DFT results

According to r²SCAN+rVV10, the reaction O-H* + SiH3Me → O-SiH2Me* + H2 (SiH3Me = methylsilane) on amorphous SiO2 surface with an OH density of 4.1 nm⁻² (1.45 nm² cell) (remark: this method missed its lab check on barriers; one patch of a glass that a learned potential made; the slab has a lower form) has an activation energy Ea referenced to the adsorbed state of 1.49 eV and a TS energy relative to separated reactants of 1.01 eV.